When hexagonal titanium(IV) carbide (space group P63/mmc) (+2% isotropic strain within the (10-10) plane) is calculated with GFN1-xTB (tight binding), the total energy per atom referenced to zero strain is 4.957 meV per atom and the avg. in-plane stress (+ = tension) is 3.353 GPa. When tetragonal lead zirconate titanate 50/50 (space group P4mm) is calculated with DFT (PBE) (remark: doubtful), the electron band mass is 0.97 m_0.